Relaxed structures from a DFT study of Cl at the coincidence interface of Ir(111) with N-terminated WC-type TaN(0001)

They can include metastable forms and reference structures, such as a clean host or a free molecule. Learned potentials proposed many of the starting structures, and made any amorphous part.

A periodic cell (ClIr93N52Ta39), relaxed in r2SCAN with the first 42 atoms held:
185
Lattice="10.8748 0 0 -5.4374 9.4178 0 -0.4424 0.3898 22.8331" pbc="T T T"
Ta 2.518 2.429 19.241
Ta 5.437 3.144 19.211
Ta 8.373 3.817 19.227
Ta 0.431 4.548 19.25
Ta 3.359 5.335 19.235
Ta 6.307 6.026 19.199
Ta -1.634 6.714 19.235
Ta -3.7 8.926 19.242
Ta 7.546 0.942 19.285
Ta -0.363 1.655 19.287
Ta 1.271 7.481 19.29
Ta 4.24 8.224 19.278
Ta -0.823 9.672 19.267
N 5.052 4.891 20.339
N -2.933 5.482 20.339
N 4.171 2.059 20.404
N 7.041 2.669 20.366
N -0.926 3.288 20.415
N 2.119 4.188 20.413
N -0.013 6.172 20.416
N 3.01 7.044 20.401
N 6.004 7.678 20.366
N -2.02 8.349 20.378
N 9.274 0.473 20.512
N 1.413 1.151 20.454
N 0.789 9.212 20.477
Ir 5.238 0.463 22.201
Ir -0.283 5.341 22.249
Ir -0.427 0.524 22.306
Ir 2.227 0.54 22.324
Ir 7.886 0.484 22.339
Ir 3.841 2.701 22.312
Ir 6.597 2.845 22.31
Ir -1.568 2.986 22.341
Ir 2.414 5.045 22.276
Ir 5.122 5.132 22.324
Ir -3.023 5.276 22.327
Ir 3.671 7.456 22.255
Ir -4.503 7.576 22.338
Ir -1.763 7.695 22.265
Ir 1.035 7.58 22.386
Ir 1.052 2.857 22.463
Ir 5.608 1.641 1.649
Ir 6.941 4.027 1.649
Ir -1.241 8.737 1.632
Ir 2.868 1.636 1.7
Ir 0.121 1.677 1.711
Ir 8.32 1.694 1.672
Ir 1.491 4.035 1.697
Ir 4.224 3.978 1.659
Ir -1.221 4.078 1.676
Ir 2.843 6.334 1.659
Ir 5.542 6.349 1.658
Ir -2.601 6.401 1.651
Ir 0.107 6.4 1.665
Ir -3.992 8.715 1.681
Ir 1.506 8.734 1.675
Ir 4.204 8.712 1.676
Ir 1.49 0.859 3.887
Ir 4.227 0.86 3.86
Ir 6.941 0.865 3.872
Ir 9.642 0.876 3.9
Ir 0.129 3.232 3.89
Ir 2.859 3.201 3.866
Ir 5.584 3.215 3.861
Ir 8.284 3.232 3.871
Ir -1.225 5.587 3.903
Ir 1.496 5.572 3.875
Ir 4.209 5.562 3.876
Ir 6.927 5.584 3.863
Ir -2.574 7.938 3.883
Ir 0.154 7.938 3.895
Ir 2.863 7.926 3.872
Ir 5.562 7.925 3.884
Ir -1.235 2.433 6.106
Ir 1.491 2.423 6.103
Ir 4.218 2.404 6.067
Ir 6.933 2.425 6.107
Ir -2.59 4.79 6.097
Ir 0.136 4.781 6.1
Ir 2.847 4.774 6.089
Ir 5.59 4.78 6.089
Ir -3.93 7.137 6.084
Ir -1.211 7.134 6.095
Ir 1.506 7.129 6.101
Ir 4.217 7.123 6.105
Ir -5.306 9.486 6.095
Ir -2.577 9.487 6.083
Ir 0.152 9.471 6.091
Ir 2.858 9.476 6.107
Ir 4.223 3.921 8.172
Ir 0.087 1.645 8.313
Ir 2.831 1.605 8.283
Ir 5.604 1.568 8.284
Ir 8.248 1.617 8.335
Ir 1.466 3.937 8.306
Ir -1.274 4.02 8.322
Ir 6.933 3.997 8.311
Ir 0.183 6.345 8.308
Ir 2.855 6.259 8.329
Ir 5.623 6.321 8.307
Ir -2.519 6.391 8.326
Ir -3.927 8.722 8.295
Ir -1.177 8.707 8.309
Ir 4.217 8.662 8.303
Ir 1.498 8.627 8.364
Cl 4.264 3.334 10.348
Ir 1.418 0.938 10.441
Ir -2.492 8.067 10.44
Ir 9.57 0.786 10.472
Ir 4.204 0.942 10.508
Ir 7.949 3.055 10.534
Ir -0.153 3.236 10.476
Ir 7.178 5.612 10.508
Ir -0.921 5.915 10.546
Ir 2.91 7.724 10.456
Ir 5.655 7.918 10.462
Ir 6.872 0.605 10.551
Ir 1.686 5.153 10.558
Ir 4.434 5.612 10.605
N 4.158 1.854 12.349
N 7.084 2.727 12.295
N 2.097 4.181 12.305
N -0.043 6.355 12.312
N 0.886 9.23 12.303
N 9.275 0.541 12.421
N 1.31 1.248 12.383
N -0.748 3.376 12.377
N 5.025 4.935 12.386
N -2.965 5.569 12.363
N 2.91 7.199 12.386
N 5.838 7.818 12.439
N -2.141 8.42 12.38
Ta 4.617 0.245 13.475
Ta 7.534 1.021 13.489
Ta -0.379 1.739 13.54
Ta 2.547 2.485 13.49
Ta 5.43 3.165 13.483
Ta 8.386 3.867 13.48
Ta 0.441 4.657 13.481
Ta 3.334 5.383 13.48
Ta 6.272 6.072 13.515
Ta -1.676 6.758 13.505
Ta 1.225 7.532 13.493
Ta -3.744 8.978 13.528
Ta 4.184 8.267 13.562
N 9.21 0.511 15.016
N 1.281 1.237 14.996
N 4.197 1.95 14.97
N 7.12 2.668 14.961
N -0.815 3.393 14.991
N 2.111 4.152 14.969
N 5.033 4.858 14.976
N -2.908 5.549 14.976
N 0.01 6.293 14.982
N 2.934 7.034 14.997
N 5.873 7.751 15.013
N -2.074 8.465 14.987
N 0.846 9.199 14.974
Ta 7.544 0.975 16.389
Ta -0.396 1.703 16.402
Ta 2.529 2.435 16.371
Ta 5.449 3.15 16.354
Ta 8.383 3.864 16.365
Ta 0.435 4.6 16.373
Ta 3.357 5.335 16.369
Ta 6.292 6.047 16.367
Ta -1.652 6.768 16.371
Ta 1.27 7.501 16.386
Ta 4.199 8.227 16.403
Ta -3.739 8.951 16.385
Ta -0.818 9.674 16.376
N 5.026 4.84 17.741
N -2.902 5.547 17.743
N 9.23 0.483 17.817
N 1.287 1.216 17.781
N 4.198 1.943 17.766
N 7.124 2.641 17.761
N -0.819 3.372 17.774
N 2.098 4.119 17.762
N 0.024 6.279 17.782
N 2.933 7.017 17.787
N 5.885 7.738 17.768
N -2.053 8.462 17.767
N 0.855 9.181 17.809

A slab (ClIr93N52Ta39), relaxed in r2SCAN with the first 42 atoms held:
185
Lattice="10.8748 0 0 -5.4374 9.4178 0 0 0 33.91" pbc="T T F"
Ta 2.518 2.429 13.333
Ta 5.437 3.144 13.303
Ta 8.373 3.817 13.319
Ta 0.431 4.548 13.342
Ta 3.359 5.335 13.327
Ta 6.307 6.026 13.291
Ta -1.634 6.714 13.327
Ta -3.7 8.926 13.334
Ta 4.614 0.254 13.359
Ta 7.546 0.942 13.377
Ta -0.363 1.655 13.379
Ta 1.271 7.481 13.382
Ta 4.24 8.224 13.37
N 5.052 4.891 14.431
N -2.933 5.482 14.431
N 1.413 1.151 14.546
N 4.171 2.059 14.496
N 7.041 2.669 14.458
N -0.926 3.288 14.507
N 2.119 4.188 14.505
N -0.013 6.172 14.508
N 3.01 7.044 14.493
N 6.004 7.678 14.458
N -2.02 8.349 14.47
N 9.274 0.473 14.604
N 0.789 9.212 14.569
Ir 5.238 0.463 16.293
Ir -0.283 5.341 16.341
Ir 3.671 7.456 16.347
Ir 2.227 0.54 16.417
Ir 7.886 0.484 16.431
Ir 10.448 0.524 16.398
Ir 3.841 2.701 16.404
Ir 6.597 2.845 16.402
Ir -1.568 2.986 16.433
Ir 2.414 5.045 16.368
Ir 5.122 5.132 16.416
Ir -3.023 5.276 16.419
Ir 6.372 7.576 16.43
Ir -1.763 7.695 16.357
Ir 1.035 7.58 16.478
Ir 1.052 2.857 16.555
N 9.226 0.483 6.527
N 1.279 1.205 6.517
N 4.205 1.928 6.51
N 7.135 2.653 6.512
N -0.811 3.378 6.517
N 2.118 4.103 6.511
N 5.044 4.825 6.499
N -2.903 5.549 6.502
N 0.025 6.276 6.518
N 2.954 7.001 6.521
N 5.879 7.722 6.511
N -2.07 8.447 6.513
N 0.858 9.174 6.527
Ta 4.619 0.231 7.511
Ta 7.551 0.957 7.52
Ta -0.394 1.684 7.52
Ta 2.531 2.405 7.506
Ta 5.458 3.126 7.494
Ta 8.393 3.853 7.498
Ta 0.45 4.579 7.508
Ta 3.373 5.303 7.5
Ta 6.297 6.027 7.487
Ta -1.647 6.752 7.5
Ta 1.284 7.479 7.519
Ta 4.206 8.209 7.517
Ta -3.747 8.929 7.505
N 9.227 0.471 9.108
N 1.277 1.196 9.099
N 4.204 1.915 9.089
N 7.136 2.632 9.09
N -0.809 3.36 9.096
N 2.111 4.094 9.09
N 5.038 4.82 9.076
N -2.897 5.538 9.078
N 0.032 6.268 9.096
N 2.949 7.003 9.1
N 5.878 7.726 9.088
N -2.06 8.442 9.091
N 0.866 9.162 9.107
Ta 5.459 3.126 10.446
Ta 6.299 6.028 10.439
Ta 4.627 0.231 10.468
Ta 7.555 0.95 10.481
Ta -0.391 1.675 10.481
Ta 2.531 2.406 10.462
Ta 8.392 3.844 10.452
Ta 0.442 4.574 10.464
Ta 3.365 5.307 10.454
Ta -1.644 6.749 10.454
Ta 1.28 7.476 10.481
Ta 4.209 8.203 10.474
Ta -3.735 8.926 10.46
N 5.034 4.828 11.832
N -2.899 5.535 11.834
N 9.237 0.465 11.908
N 1.288 1.196 11.873
N 4.203 1.928 11.864
N 7.131 2.626 11.857
N -0.815 3.352 11.87
N 2.103 4.104 11.861
N 0.027 6.265 11.88
N 2.942 7.003 11.88
N 5.889 7.721 11.854
N -2.051 8.447 11.861
N 0.861 9.167 11.909
Ir 2.422 2.053 18.637
Ir 5.156 2.051 18.584
Ir 7.867 2.092 18.605
Ir 1.045 4.443 18.623
Ir 3.781 4.391 18.592
Ir 6.494 4.431 18.582
Ir -1.67 4.473 18.61
Ir 2.398 6.744 18.591
Ir -3.056 6.803 18.592
Ir -0.34 6.806 18.603
Ir 5.101 6.754 18.593
Ir -4.441 9.129 18.624
Ir 1.052 9.142 18.603
Ir 3.756 9.119 18.612
Ir -1.695 9.15 18.572
Ir -0.324 2.086 18.655
Ir 1.046 1.291 20.847
Ir 3.766 1.278 20.813
Ir 6.477 1.28 20.814
Ir 9.193 1.287 20.834
Ir 2.409 3.634 20.812
Ir 5.125 3.634 20.812
Ir 7.841 3.641 20.813
Ir -0.313 3.659 20.837
Ir -1.68 6.006 20.827
Ir 1.046 5.994 20.834
Ir 3.753 5.986 20.812
Ir 6.475 5.995 20.802
Ir 2.393 8.347 20.81
Ir 5.102 8.348 20.827
Ir -3.035 8.352 20.826
Ir -0.318 8.353 20.833
Ir 5.127 0.494 23.042
Ir 7.838 0.495 23.043
Ir 3.77 2.862 23.042
Ir 6.48 2.862 23.039
Ir 2.395 5.217 23.05
Ir 5.128 5.212 23.027
Ir 7.832 5.221 23.036
Ir 3.761 7.561 23.034
Ir 6.481 7.56 23.049
Ir 2.409 0.51 23.062
Ir 10.558 0.493 23.071
Ir 1.052 2.86 23.06
Ir 9.192 2.86 23.056
Ir -0.323 5.209 23.065
Ir -1.688 7.577 23.062
Ir 1.035 7.566 23.067
Ir -0.303 2.081 25.237
Ir 7.814 2.064 25.233
Ir -3.024 6.785 25.235
Ir 5.098 6.761 25.225
Ir 3.755 9.131 25.224
Ir 2.424 2.094 25.254
Ir 5.119 2.073 25.264
Ir -1.649 4.421 25.261
Ir 3.759 4.417 25.289
Ir 6.443 4.408 25.261
Ir 1.04 4.467 25.275
Ir -0.32 6.786 25.293
Ir 2.343 6.778 25.281
Ir -1.643 9.112 25.288
Ir 1.009 9.092 25.291
Ir -4.386 9.177 25.271
Ir 1.083 1.261 27.428
Ir 3.835 1.254 27.373
Ir 6.429 1.272 27.382
Ir 9.159 1.281 27.409
Ir 7.824 3.606 27.382
Ir -0.399 3.655 27.419
Ir 2.475 3.707 27.392
Ir -1.832 5.932 27.385
Ir 3.743 5.986 27.377
Ir 6.441 6.019 27.38
Ir -3.081 8.312 27.396
Ir 5.122 8.335 27.416
Ir 2.51 8.402 27.38
Cl 1.078 3.025 29.285

A slab (ClIr92N52Ta39), relaxed in r2SCAN with the first 42 atoms held:
184
Lattice="10.8748 0 0 -5.4374 9.4178 0 0 0 33.91" pbc="T T F"
Ta 2.518 2.429 13.333
Ta 5.437 3.144 13.303
Ta 8.373 3.817 13.319
Ta 0.431 4.548 13.342
Ta 3.359 5.335 13.327
Ta 6.307 6.026 13.291
Ta -1.634 6.714 13.327
Ta -3.7 8.926 13.334
Ta 4.614 0.254 13.359
Ta 7.546 0.942 13.377
Ta -0.363 1.655 13.379
Ta 1.271 7.481 13.382
Ta 4.24 8.224 13.37
N 5.052 4.891 14.431
N -2.933 5.482 14.431
N 1.413 1.151 14.546
N 4.171 2.059 14.496
N 7.041 2.669 14.458
N -0.926 3.288 14.507
N 2.119 4.188 14.505
N -0.013 6.172 14.508
N 3.01 7.044 14.493
N 6.004 7.678 14.458
N -2.02 8.349 14.47
N 9.274 0.473 14.604
N 0.789 9.212 14.569
Ir 5.238 0.463 16.293
Ir -0.283 5.341 16.341
Ir 3.671 7.456 16.347
Ir 2.227 0.54 16.417
Ir 7.886 0.484 16.431
Ir 10.448 0.524 16.398
Ir 3.841 2.701 16.404
Ir 6.597 2.845 16.402
Ir -1.568 2.986 16.433
Ir 2.414 5.045 16.368
Ir 5.122 5.132 16.416
Ir -3.023 5.276 16.419
Ir 6.372 7.576 16.43
Ir -1.763 7.695 16.357
Ir 1.035 7.58 16.478
Ir 1.052 2.857 16.555
N 9.226 0.483 6.527
N 1.279 1.205 6.517
N 4.205 1.928 6.51
N 7.135 2.653 6.512
N -0.811 3.378 6.517
N 2.118 4.103 6.511
N 5.044 4.825 6.499
N -2.903 5.549 6.502
N 0.025 6.276 6.518
N 2.954 7.001 6.521
N 5.879 7.722 6.51
N -2.07 8.447 6.513
N 0.858 9.174 6.527
Ta 4.619 0.231 7.51
Ta 7.551 0.958 7.52
Ta -0.394 1.684 7.52
Ta 2.531 2.405 7.506
Ta 5.458 3.126 7.494
Ta 8.393 3.853 7.498
Ta 0.45 4.579 7.508
Ta 3.373 5.303 7.5
Ta 6.297 6.027 7.487
Ta -1.647 6.752 7.499
Ta 1.284 7.479 7.519
Ta 4.206 8.209 7.516
Ta -3.747 8.929 7.505
N 9.227 0.471 9.108
N 1.277 1.196 9.098
N 4.204 1.915 9.088
N 7.136 2.632 9.09
N -0.809 3.36 9.096
N 2.112 4.094 9.09
N 5.038 4.82 9.076
N -2.897 5.538 9.078
N 0.032 6.267 9.096
N 2.949 7.003 9.1
N 5.878 7.726 9.088
N -2.06 8.442 9.091
N 0.866 9.162 9.107
Ta 5.459 3.126 10.446
Ta 6.299 6.028 10.439
Ta 4.627 0.231 10.468
Ta 7.555 0.95 10.48
Ta -0.391 1.675 10.481
Ta 2.531 2.406 10.462
Ta 8.392 3.844 10.452
Ta 0.442 4.574 10.464
Ta 3.365 5.307 10.454
Ta -1.644 6.749 10.454
Ta 1.28 7.476 10.481
Ta 4.209 8.203 10.474
Ta -3.736 8.926 10.46
N 5.034 4.828 11.831
N -2.899 5.535 11.834
N 9.237 0.465 11.908
N 1.288 1.196 11.873
N 4.203 1.928 11.863
N 7.131 2.625 11.857
N -0.815 3.352 11.87
N 2.103 4.104 11.861
N 0.027 6.265 11.88
N 2.942 7.003 11.88
N 5.889 7.721 11.854
N -2.052 8.447 11.861
N 0.861 9.168 11.909
Ir 2.423 2.053 18.636
Ir 5.157 2.051 18.584
Ir 7.866 2.094 18.605
Ir 1.045 4.444 18.621
Ir 3.783 4.393 18.59
Ir 6.495 4.431 18.579
Ir -1.671 4.476 18.608
Ir 2.399 6.748 18.594
Ir -3.051 6.806 18.588
Ir -0.339 6.807 18.604
Ir 5.099 6.759 18.59
Ir -4.443 9.129 18.623
Ir -1.695 9.149 18.571
Ir 1.054 9.141 18.606
Ir 3.758 9.124 18.62
Ir -0.324 2.083 18.657
Ir 1.048 1.289 20.843
Ir 3.771 1.274 20.807
Ir 6.476 1.277 20.814
Ir 9.188 1.296 20.839
Ir 2.413 3.636 20.808
Ir 5.129 3.634 20.808
Ir 7.839 3.649 20.811
Ir -0.312 3.661 20.828
Ir -1.677 6.01 20.836
Ir 1.047 5.997 20.829
Ir 3.758 5.988 20.807
Ir 6.481 5.997 20.806
Ir -3.028 8.349 20.821
Ir 2.391 8.345 20.825
Ir 5.111 8.341 20.837
Ir -0.316 8.35 20.839
Ir 2.411 0.505 23.049
Ir 1.052 2.845 23.046
Ir 9.192 2.845 23.039
Ir 3.771 2.857 23.034
Ir 6.477 2.859 23.034
Ir 2.392 5.217 23.042
Ir 5.125 5.206 23.024
Ir 7.843 5.22 23.041
Ir 3.761 7.559 23.038
Ir 6.481 7.566 23.04
Ir 5.127 0.488 23.052
Ir 7.835 0.496 23.05
Ir 10.559 0.495 23.078
Ir -0.32 5.195 23.056
Ir -1.677 7.568 23.09
Ir 1.035 7.564 23.095
Ir -0.318 2.098 25.238
Ir 2.424 2.083 25.236
Ir 7.82 2.078 25.237
Ir -1.688 4.444 25.232
Ir 1.051 4.443 25.231
Ir 3.778 4.428 25.249
Ir 6.467 4.429 25.247
Ir 5.119 6.772 25.23
Ir -4.387 9.141 25.231
Ir 3.752 9.137 25.233
Ir 5.122 2.068 25.261
Ir -0.317 6.739 25.323
Ir -3.004 6.78 25.283
Ir 2.369 6.776 25.28
Ir -1.646 9.093 25.302
Ir 1.013 9.091 25.311
Ir 1.054 1.344 27.407
Ir 3.8 1.304 27.375
Ir 6.441 1.302 27.377
Ir 9.19 1.345 27.407
Ir -0.316 3.63 27.392
Ir 2.479 3.678 27.358
Ir 7.762 3.68 27.359
Ir 3.758 5.948 27.368
Ir 6.483 5.95 27.366
Ir 5.121 8.339 27.407
Ir -3.149 8.422 27.388
Ir 2.514 8.421 27.387
Cl -0.315 6.073 27.794

A slab (ClIr92N52Ta39), relaxed in r2SCAN with the first 42 atoms held:
184
Lattice="10.8748 0 0 -5.4374 9.4178 0 0 0 33.91" pbc="T T F"
Ta 2.518 2.429 13.333
Ta 5.437 3.144 13.303
Ta 8.373 3.817 13.319
Ta 0.431 4.548 13.342
Ta 3.359 5.335 13.327
Ta 6.307 6.026 13.291
Ta -1.634 6.714 13.327
Ta -3.7 8.926 13.334
Ta 4.614 0.254 13.359
Ta 7.546 0.942 13.377
Ta -0.363 1.655 13.379
Ta 1.271 7.481 13.382
Ta 4.24 8.224 13.37
N 5.052 4.891 14.431
N -2.933 5.482 14.431
N 1.413 1.151 14.546
N 4.171 2.059 14.496
N 7.041 2.669 14.458
N -0.926 3.288 14.507
N 2.119 4.188 14.505
N -0.013 6.172 14.508
N 3.01 7.044 14.493
N 6.004 7.678 14.458
N -2.02 8.349 14.47
N 9.274 0.473 14.604
N 0.789 9.212 14.569
Ir 5.238 0.463 16.293
Ir -0.283 5.341 16.341
Ir 3.671 7.456 16.347
Ir 2.227 0.54 16.417
Ir 7.886 0.484 16.431
Ir 10.448 0.524 16.398
Ir 3.841 2.701 16.404
Ir 6.597 2.845 16.402
Ir -1.568 2.986 16.433
Ir 2.414 5.045 16.368
Ir 5.122 5.132 16.416
Ir -3.023 5.276 16.419
Ir 6.372 7.576 16.43
Ir -1.763 7.695 16.357
Ir 1.035 7.58 16.478
Ir 1.052 2.857 16.555
N 9.226 0.482 6.527
N 1.278 1.205 6.517
N 4.205 1.928 6.51
N 7.135 2.653 6.512
N -0.811 3.378 6.517
N 2.118 4.103 6.511
N 5.044 4.825 6.499
N -2.903 5.549 6.502
N 0.025 6.276 6.518
N 2.954 7.001 6.521
N 5.879 7.723 6.51
N -2.07 8.447 6.513
N 0.858 9.174 6.527
Ta 4.619 0.231 7.511
Ta 7.551 0.958 7.52
Ta -0.394 1.684 7.52
Ta 2.531 2.405 7.506
Ta 5.458 3.126 7.494
Ta 8.393 3.853 7.498
Ta 0.45 4.579 7.508
Ta 3.372 5.303 7.5
Ta 6.297 6.027 7.487
Ta -1.647 6.752 7.5
Ta 1.283 7.479 7.519
Ta 4.206 8.208 7.516
Ta -3.746 8.929 7.505
N 9.227 0.471 9.108
N 1.277 1.197 9.098
N 4.204 1.916 9.089
N 7.136 2.632 9.09
N -0.809 3.36 9.096
N 2.111 4.095 9.09
N 5.038 4.82 9.076
N -2.897 5.538 9.078
N 0.032 6.268 9.096
N 2.949 7.002 9.1
N 5.878 7.726 9.088
N -2.06 8.442 9.091
N 0.866 9.162 9.107
Ta 5.459 3.126 10.446
Ta 6.299 6.028 10.439
Ta 4.627 0.231 10.468
Ta 7.555 0.95 10.481
Ta -0.391 1.675 10.481
Ta 2.531 2.406 10.462
Ta 8.392 3.844 10.452
Ta 0.442 4.574 10.464
Ta 3.365 5.307 10.454
Ta -1.644 6.75 10.454
Ta 1.28 7.477 10.481
Ta 4.209 8.203 10.474
Ta -3.735 8.926 10.46
N 5.034 4.829 11.832
N -2.899 5.535 11.835
N 9.237 0.465 11.908
N 1.288 1.196 11.873
N 4.203 1.928 11.863
N 7.131 2.625 11.857
N -0.815 3.352 11.87
N 2.102 4.104 11.861
N 0.027 6.265 11.88
N 2.942 7.003 11.881
N 5.889 7.721 11.854
N -2.051 8.447 11.861
N 0.861 9.168 11.909
Ir 2.422 2.052 18.635
Ir 5.157 2.05 18.585
Ir 7.865 2.095 18.606
Ir 1.047 4.441 18.622
Ir 3.784 4.389 18.592
Ir 6.495 4.429 18.579
Ir -1.671 4.473 18.608
Ir 2.4 6.749 18.596
Ir -3.054 6.804 18.589
Ir -0.341 6.805 18.6
Ir 5.1 6.752 18.592
Ir -4.443 9.129 18.621
Ir -1.697 9.149 18.572
Ir 1.056 9.139 18.609
Ir 3.759 9.122 18.618
Ir -0.324 2.082 18.652
Ir 1.042 1.286 20.841
Ir 3.767 1.277 20.808
Ir 6.475 1.284 20.816
Ir 9.191 1.295 20.837
Ir 2.411 3.632 20.809
Ir 5.13 3.635 20.819
Ir 7.839 3.646 20.815
Ir -0.314 3.66 20.831
Ir -1.681 6.006 20.83
Ir 1.046 5.991 20.823
Ir 3.76 5.981 20.813
Ir 6.48 5.991 20.814
Ir -3.033 8.347 20.823
Ir 2.388 8.341 20.819
Ir 5.111 8.336 20.832
Ir -0.319 8.353 20.826
Ir 2.407 0.508 23.048
Ir 5.128 0.497 23.044
Ir 7.839 0.487 23.037
Ir 3.767 2.86 23.04
Ir -0.32 5.202 23.05
Ir 2.393 5.214 23.045
Ir 5.122 5.207 23.048
Ir 7.844 5.217 23.046
Ir 3.753 7.561 23.029
Ir 6.474 7.56 23.047
Ir 10.557 0.495 23.079
Ir 9.192 2.849 23.051
Ir 1.047 2.855 23.053
Ir 6.484 2.858 23.05
Ir -1.688 7.575 23.053
Ir 1.044 7.569 23.064
Ir -0.317 2.079 25.222
Ir 2.422 2.081 25.233
Ir -0.325 6.777 25.223
Ir -4.384 9.129 25.222
Ir 3.753 9.124 25.226
Ir 5.12 2.074 25.27
Ir 7.824 2.093 25.267
Ir 3.765 4.421 25.267
Ir 6.486 4.429 25.268
Ir -1.662 4.469 25.286
Ir 1.022 4.476 25.279
Ir -2.99 6.774 25.291
Ir 2.352 6.773 25.273
Ir 5.137 6.752 25.265
Ir -1.641 9.094 25.283
Ir 1.011 9.097 25.282
Ir 6.428 1.241 27.373
Ir 1.065 1.3 27.409
Ir 3.797 1.28 27.369
Ir 9.194 1.278 27.408
Ir -0.289 3.513 27.376
Ir 7.851 3.619 27.402
Ir 2.416 3.677 27.366
Ir 3.699 5.965 27.371
Ir 6.464 6.014 27.401
Ir 5.109 8.347 27.408
Ir -3.135 8.437 27.38
Ir 2.498 8.402 27.373
Cl 7.181 4.83 29.322

A slab (ClIr93N52Ta39), relaxed in r2SCAN with the first 42 atoms held:
185
Lattice="10.8748 0 0 -5.4374 9.4178 0 0 0 33.91" pbc="T T F"
Ta 2.518 2.429 13.333
Ta 5.437 3.144 13.303
Ta 8.373 3.817 13.319
Ta 0.431 4.548 13.342
Ta 3.359 5.335 13.327
Ta 6.307 6.026 13.291
Ta -1.634 6.714 13.327
Ta -3.7 8.926 13.334
Ta 4.614 0.254 13.359
Ta 7.546 0.942 13.377
Ta -0.363 1.655 13.379
Ta 1.271 7.481 13.382
Ta 4.24 8.224 13.37
N 5.052 4.891 14.431
N -2.933 5.482 14.431
N 1.413 1.151 14.546
N 4.171 2.059 14.496
N 7.041 2.669 14.458
N -0.926 3.288 14.507
N 2.119 4.188 14.505
N -0.013 6.172 14.508
N 3.01 7.044 14.493
N 6.004 7.678 14.458
N -2.02 8.349 14.47
N 9.274 0.473 14.604
N 0.789 9.212 14.569
Ir 5.238 0.463 16.293
Ir -0.283 5.341 16.341
Ir 3.671 7.456 16.347
Ir 2.227 0.54 16.417
Ir 7.886 0.484 16.431
Ir 10.448 0.524 16.398
Ir 3.841 2.701 16.404
Ir 6.597 2.845 16.402
Ir -1.568 2.986 16.433
Ir 2.414 5.045 16.368
Ir 5.122 5.132 16.416
Ir -3.023 5.276 16.419
Ir 6.372 7.576 16.43
Ir -1.763 7.695 16.357
Ir 1.035 7.58 16.478
Ir 1.052 2.857 16.555
Cl 1.285 7.49 3.394
Ta 1.286 7.473 5.672
N 0.013 6.244 6.389
N 2.984 6.983 6.392
N 0.862 9.18 6.408
N 9.2 0.395 6.533
N 2.075 4.157 6.513
N 4.977 4.814 6.543
N -2.862 5.598 6.547
N 5.887 7.747 6.547
N -1.985 8.445 6.515
N 1.284 1.192 6.553
N 4.173 1.892 6.55
N 7.173 2.576 6.555
N -0.773 3.345 6.556
Ta 4.696 0.26 7.549
Ta -0.441 1.641 7.499
Ta 2.529 2.467 7.479
Ta 5.493 3.149 7.533
Ta 8.355 3.857 7.537
Ta 0.386 4.613 7.542
Ta 3.372 5.351 7.548
Ta 6.311 5.978 7.528
Ta -1.593 6.722 7.546
Ta 4.208 8.123 7.547
Ta -3.681 8.895 7.474
Ta 7.513 0.923 7.572
N 9.225 0.484 9.099
N 1.273 1.198 9.106
N 4.211 1.931 9.108
N 7.129 2.661 9.123
N -0.825 3.354 9.114
N 2.122 4.088 9.079
N 5.069 4.811 9.11
N -2.92 5.515 9.113
N -0.075 6.162 9.106
N 3.094 6.959 9.109
N 5.89 7.711 9.105
N -2.068 8.436 9.078
N 0.829 9.303 9.123
Ta 1.281 7.475 10.348
Ta 4.628 0.243 10.473
Ta 7.546 0.958 10.489
Ta -0.389 1.673 10.483
Ta 2.529 2.403 10.463
Ta 5.455 3.132 10.47
Ta 8.388 3.836 10.476
Ta 0.43 4.568 10.467
Ta 3.378 5.309 10.461
Ta 6.307 6.027 10.463
Ta -1.648 6.736 10.461
Ta 4.218 8.194 10.476
Ta -3.736 8.929 10.46
N 5.032 4.833 11.846
N -2.893 5.534 11.849
N 9.238 0.465 11.918
N 1.289 1.195 11.873
N 4.197 1.926 11.873
N 7.128 2.62 11.872
N -0.809 3.346 11.88
N 2.102 4.101 11.869
N 0.036 6.271 11.863
N 2.931 7.006 11.861
N 5.891 7.728 11.862
N -2.054 8.448 11.87
N 0.861 9.158 11.895
Ir 2.422 2.054 18.638
Ir 5.157 2.052 18.585
Ir 7.867 2.094 18.605
Ir 1.046 4.442 18.624
Ir 3.783 4.392 18.592
Ir 6.495 4.429 18.581
Ir -1.67 4.474 18.61
Ir 2.399 6.744 18.591
Ir -3.052 6.805 18.591
Ir -0.338 6.806 18.605
Ir 5.099 6.754 18.591
Ir -4.439 9.128 18.623
Ir -1.695 9.15 18.572
Ir 1.053 9.143 18.603
Ir 3.757 9.119 18.612
Ir -0.323 2.085 18.655
Ir 1.047 1.291 20.846
Ir 3.769 1.277 20.811
Ir 6.479 1.28 20.815
Ir 9.193 1.285 20.831
Ir 2.411 3.635 20.813
Ir 5.129 3.635 20.814
Ir 7.84 3.644 20.814
Ir -0.313 3.66 20.835
Ir -1.681 6.007 20.83
Ir 1.047 5.995 20.83
Ir 3.758 5.987 20.813
Ir 6.477 5.995 20.813
Ir -3.034 8.35 20.826
Ir 2.396 8.347 20.811
Ir 5.104 8.344 20.827
Ir -0.316 8.353 20.834
Ir 5.129 0.496 23.044
Ir 7.84 0.494 23.044
Ir 3.767 2.86 23.042
Ir 6.481 2.859 23.043
Ir 2.392 5.216 23.045
Ir 5.12 5.203 23.041
Ir 7.84 5.215 23.044
Ir 3.76 7.559 23.035
Ir 6.483 7.559 23.05
Ir 2.413 0.512 23.057
Ir 10.558 0.496 23.068
Ir 1.052 2.859 23.062
Ir 9.195 2.856 23.054
Ir -0.315 5.207 23.06
Ir -1.683 7.578 23.064
Ir 1.038 7.566 23.068
Ir -0.302 2.073 25.234
Ir 7.816 2.062 25.238
Ir -1.663 4.435 25.235
Ir -3.019 6.791 25.241
Ir 5.103 6.762 25.236
Ir -4.383 9.146 25.234
Ir 3.757 9.128 25.225
Ir 2.422 2.082 25.254
Ir 5.122 2.075 25.272
Ir 3.765 4.425 25.27
Ir 6.448 4.407 25.276
Ir 1.037 4.471 25.287
Ir -0.316 6.784 25.293
Ir 2.348 6.777 25.285
Ir -1.639 9.113 25.291
Ir 1.011 9.092 25.295
Ir 1.073 1.306 27.417
Ir 3.798 1.292 27.379
Ir 6.441 1.278 27.384
Ir 9.206 1.298 27.416
Ir -0.349 3.607 27.393
Ir 7.854 3.606 27.386
Ir 2.424 3.674 27.376
Ir -1.807 5.921 27.382
Ir 3.735 5.96 27.381
Ir 6.456 6.026 27.386
Ir -3.084 8.338 27.395
Ir 5.131 8.348 27.414
Ir 2.516 8.415 27.384
